Computed values

| compound | space group | system | method | remark | result |
|---|---|---|---|---|---|
| CuSiPS | R3m | - | MACE-MPA-0+D3(BJ) (machine-learned potential) | - | lowest optical phonon frequency at Γ (imaginary shown as negative) 99.29 cm⁻¹ |
| Be3HgS3Te | R3m, #160 | - | PET-OMat-S (machine-learned potential) | - | lowest optical phonon frequency at Γ (imaginary shown as negative) 19.62 cm⁻¹ |
| TiZrHf2O8 | P-42m, #111 | +0.5% biaxial strain in the (001) plane | PBEsol | - | lowest optical phonon frequency at Γ (imaginary shown as negative) 102.1 cm⁻¹; average ε_∞ 5.646; static refractive index n(0) averaged over directions 2.376; double refraction (n_e − n_o) 0.001 |
| Ca3SeTe2 | P-3m1, #164 | - | PBEsol | - | lowest optical phonon frequency at Γ (imaginary shown as negative) 75.13 cm⁻¹; average ε_∞ 6.608; static refractive index n(0) averaged over directions 2.571; double refraction (n_e − n_o) -0.013 |
| InSc2Te | R3m, #160 | - | PET-OMAD-S (machine-learned potential) | - | lowest optical phonon frequency at Γ (imaginary shown as negative) 80.90 cm⁻¹ |
| HgPb2Sn2S5 | Cm, #8 | - | PET-OMat-S (machine-learned potential) | - | lowest optical phonon frequency at Γ (imaginary shown as negative) -84.75 cm⁻¹ |
| Y3Te2Se2 | C2/m, #12 | - | PET-OMat-S (machine-learned potential) | - | lowest optical phonon frequency at Γ (imaginary shown as negative) 63.13 cm⁻¹ |
| GaMnNO | Pca2_1, #29 | - | MACE-MPA-0 (machine-learned potential) | not the ground state | lowest optical phonon frequency at Γ (imaginary shown as negative) 100.6 cm⁻¹ |
| Mo5Ti2 | C2/m, #12 | - | PBEsol | - | lowest optical phonon frequency at Γ (imaginary shown as negative) 137.5 cm⁻¹ |
| AsCl3 | R-3 | at 2 GPa | LDA | doubtful: it relaxed to a cell whose proportions differ from the given one's by over 8% | lowest optical phonon frequency at Γ (imaginary shown as negative) 63.45 cm⁻¹ |
| InBiF6 | R-3, #148 | - | PBEsol | doubtful: it relaxed to a cell whose proportions differ from the given one's by over 8% | lowest optical phonon frequency at Γ (imaginary shown as negative) 79.39 cm⁻¹ |
| RhCu5 | Cmmm | - | PET-OMat-S (machine-learned potential) | - | lowest optical phonon frequency at Γ (imaginary shown as negative) 136.2 cm⁻¹ |
| L10 NiFe | P4/mmm | +2.25% uniaxial strain along [110] | CHGNet 0.3.0 (machine-learned potential) | - | lowest optical phonon frequency at Γ (imaginary shown as negative) 128.2 cm⁻¹ |
| AlGaIr4Ni2 | P4/mmm, #123 | - | MACE-MPA-0 (machine-learned potential) | - | lowest optical phonon frequency at Γ (imaginary shown as negative) 27.49 cm⁻¹ |
| TaZrLu2N4 | P2/m, #10 | - | SevenNet-0 (machine-learned potential) | - | lowest optical phonon frequency at Γ (imaginary shown as negative) 91.14 cm⁻¹ |
| IrB2 | Pmmn | - | PET-OMat-S (machine-learned potential) | - | lowest optical phonon frequency at Γ (imaginary shown as negative) 76.76 cm⁻¹ |
| TaZr4N4 | I4/m, #87 | - | PET-OMAD-S (machine-learned potential) | - | lowest optical phonon frequency at Γ (imaginary shown as negative) 113.3 cm⁻¹ |
| NbScBa2O6 | Amm2, #38 | -3% biaxial strain in the (010) plane | PBEsol | - | lowest optical phonon frequency at Γ (imaginary shown as negative) 84.13 cm⁻¹ |
| AlLiNiSc | F-43m, #216 | - | MACE-MPA-0 (machine-learned potential) | - | lowest optical phonon frequency at Γ (imaginary shown as negative) 169.8 cm⁻¹ |
| NbTi3Si2 | Fmm2, #42 | - | PET-OMat-S (machine-learned potential) | - | lowest optical phonon frequency at Γ (imaginary shown as negative) 143.9 cm⁻¹ |
| Bi2PbO4 | C2/m, #12 | - | PBEsol | - | lowest optical phonon frequency at Γ (imaginary shown as negative) -42.87 cm⁻¹ |
| Ni2CoTaSi5 | Imm2, #44 | - | PET-OMat-S (machine-learned potential) | - | lowest optical phonon frequency at Γ (imaginary shown as negative) 86.32 cm⁻¹ |
| InCuMg2S4 | I-42m, #121 | - | PBEsol | - | lowest optical phonon frequency at Γ (imaginary shown as negative) 80.09 cm⁻¹ |
| scandium oxyorthosilicate | Pnma, #62 | - | MACE-MPA-0 (machine-learned potential) | - | lowest optical phonon frequency at Γ (imaginary shown as negative) 89.92 cm⁻¹ |